Compound & Symmetry & System & Functional & Remark & Result & lab value \\
\hline
P2SeO7 & No. 205 & - & HSE06 & - & optical permittivity ε_opt 3.46; n 1.86; Δn 0.000; reflectivity below the band gap 0.090; electronic polarisability 14.6 Å³ per formula unit & - \\
BaLaCuO2(BO3) & No. 100 & - & r2SCAN & without LO-TO splitting & ω_max(Γ) 1244 cm⁻¹ & - \\
AgW(PO4)2 & No. 12 & - & HSE06 & - & optical permittivity ε_opt 3.21; n 1.79; Δn 0.121; reflectivity below the band gap 0.080; electronic polarisability 17.4 Å³ per formula unit & - \\
TbPS & No. 62 & 600 K & r2SCAN & - & median group speed of heat-carrying modes in the direction of poorest heat conduction 1.9 km s⁻¹; median phonon scattering time for heat-carrying modes in the direction of poorest heat conduction 9.4 ps & - \\
La2CuMnO6 & C2/m & - & r2SCAN+U & has imaginary modes & largest imaginary phonon frequency -53 cm⁻¹; phonon cut-off frequency ν_max 667 cm⁻¹; highest LO phonon frequency at Γ 666 cm⁻¹ & - \\
Sr3CaSn4O12 & Pm & at 600 K & r2SCAN & - & κ_lat (a axis) 2.6 W/mK; lattice thermal conductivity along the b axis 2.5 W/mK; lattice part of the thermal conductivity along c 2.5 W/mK & - \\
La2Cu2O5 & No. 12 & 600 K & r2SCAN & - & wavenumber below which vibrational modes carry 50% of the heat current 60 cm⁻¹; wavenumber below which vibrational modes carry 90% of the heat current 239 cm⁻¹ & - \\
lanthanum beryllate & No. 15 & 300 K & r2SCAN & - & wavenumber below which vibrational modes carry 50% of the heat current 106 cm⁻¹; wavenumber below which vibrational modes carry 90% of the heat current 486 cm⁻¹ & - \\
Ba2PdH4 & No. 62 & conduction-band electrons & HSE06 + SOC & - & thermoelectric power (TEP) at 600 K with doping of 1e+18 per cubic centimetre -671 μV K⁻¹; thermoelectric power (TEP) at 600 K with doping of 1e+19 per cubic centimetre -474 μV K⁻¹; thermoelectric power (TEP) at 600 K with doping of 1e+20 per cubic centimetre -282 μV K⁻¹; thermoelectric power (TEP) at 600 K with doping of 1e+21 per cubic centimetre -126 μV K⁻¹ & - \\
rhombohedral BiAlO3 & R3c & - & r2SCAN & signs depend on the cell's orientation & d15 124 pC/N; d22 30.3 pC/N; d31 4.6 pC/N; d33 17.7 pC/N & piezoelectric coefficient d33 28 pC/N (rhombohedral, ceramic, made under high pressure) \\
MgZrNi2Sb2 & I-42d & - & r2SCAN & - & mean ε∞ 18.63 & - \\
BaSrTe2 & P4/mmm & at 300 K & r2SCAN+rVV10 & - & median free path of the heat carriers 30 nm; median group velocity of heat-carrying phonons 1.7 km s⁻¹; median phonon lifetime (heat-carrying modes) 15 ps & - \\
α-silver antimony sulfide & No. 15 & hole transport & HSE06 + SOC & - & thermoelectric power (TEP) at 300 K with doping of 1e+18 per cubic centimetre 663 μV K⁻¹; thermoelectric power (TEP) at 300 K with doping of 1e+19 per cubic centimetre 465 μV K⁻¹; thermoelectric power (TEP) at 300 K with doping of 1e+20 per cubic centimetre 274 μV K⁻¹; thermoelectric power (TEP) at 300 K with doping of 1e+21 per cubic centimetre 105 μV K⁻¹ & - \\
AgNiFeF6 & P-31c & - & r2SCAN+U & - & mass-specific isochoric heat capacity at 298 K 0.571 J/(g K) & - \\
Ti5AlSb2 & No. 140 & - & r2SCAN & - & Ti RMS displacement per axis at 298 K 0.075 Å; Al RMS displacement per axis at 298 K 0.072 Å; Sb RMS displacement per axis at 298 K 0.073 Å & - \\
Ca3(BO3)As & No. 194 & 600 K & r2SCAN & - & lattice thermal conductivity κL 1.7 W/mK; κL (isotopically pure) 1.7 W/mK; κph with boundary scattering for 100 nm grains 1.5 W/mK; lattice thermal diffusivity (D_lat) 0.76 mm²/s; isochoric heat capacity Cv 2.22 MJ/(m³ K); heat-capacity-weighted anharmonic linewidth (% of frequency) 6.6 & - \\
half-Heusler ZrPdPb & F-43m & at 300 K & r2SCAN & - & wavenumber below which vibrational modes carry 50% of the heat current 43 cm⁻¹; wavenumber below which vibrational modes carry 90% of the heat current 88 cm⁻¹ & - \\
KYS2 & No. 166 & conduction-band electrons & r2SCAN + SOC & - & thermoelectric power (TEP) at 900 K with doping of 1e+18 per cubic centimetre -687 μV K⁻¹; thermoelectric power (TEP) at 900 K with doping of 1e+19 per cubic centimetre -489 μV K⁻¹; thermoelectric power (TEP) at 900 K with doping of 1e+20 per cubic centimetre -294 μV K⁻¹; thermoelectric power (TEP) at 900 K with doping of 1e+21 per cubic centimetre -123 μV K⁻¹ & - \\
CoInTeO6 & No. 149 & - & r2SCAN+U & - & formation energy -1.45 eV atom⁻¹ & - \\
zircon-type dysprosium arsenate & - & - & r2SCAN & - & vibrational Helmholtz energy A_vib at 50 K 72 meV atom⁻¹; vibrational Helmholtz energy A_vib at 100 K 71 meV atom⁻¹; vibrational Helmholtz energy A_vib at 200 K 61 meV atom⁻¹; vibrational Helmholtz energy A_vib at 298 K 45 meV atom⁻¹; vibrational Helmholtz energy A_vib at 600 K -42 meV atom⁻¹; vibrational Helmholtz energy A_vib at 1000 K -210 meV atom⁻¹ & - \\
SrZnPdF6 & No. 149 & - & r2SCAN & - & average frequency weighted by the Sr partial VDOS 136 cm⁻¹; average frequency weighted by the Zn partial VDOS 188 cm⁻¹; average frequency weighted by the Pd partial VDOS 162 cm⁻¹; average frequency weighted by the F partial VDOS 264 cm⁻¹ & - \\
Sc3AsTe3 & No. 176 & - & r2SCAN+rVV10 & - & minimum scandium–arsenic bond distance d_min 2.80 Å; minimum scandium–tellurium bond distance d_min 2.87 Å & - \\
SiAs2Te4 & No. 166 & hole transport & HSE06 + SOC & - & thermoelectric power (TEP) at 900 K with doping of 1e+18 per cubic centimetre -49 μV K⁻¹; thermoelectric power (TEP) at 900 K with doping of 1e+19 per cubic centimetre -37 μV K⁻¹; thermoelectric power (TEP) at 900 K with doping of 1e+20 per cubic centimetre 72 μV K⁻¹; thermoelectric power (TEP) at 900 K with doping of 1e+21 per cubic centimetre 89 μV K⁻¹ & - \\
C6H4Cu2N4S2 & No. 14 & conduction-band electrons & r2SCAN + SOC & The undoped crystal's own electrons and holes change the coefficient by 10 μV/K or more up to 10¹⁹ per cm³ at 900 K, and the second set's often at heavier doping and lower temperature too. Those values, of which some even have their sign reversed, hang on the gap, and on giving electrons and holes the same relaxation time. r2SCAN usually makes a gap too narrow. HSE06 gives these bands a gap of 2.05 eV; The electrons are so heavy that they may hop rather than move in bands, which the calculation assumes & thermoelectric power (TEP) at 600 K with doping of 1e+18 per cubic centimetre -753 μV K⁻¹; thermoelectric power (TEP) at 600 K with doping of 1e+19 per cubic centimetre -562 μV K⁻¹; thermoelectric power (TEP) at 600 K with doping of 1e+20 per cubic centimetre -363 μV K⁻¹; thermoelectric power (TEP) at 600 K with doping of 1e+21 per cubic centimetre -157 μV K⁻¹ & - \\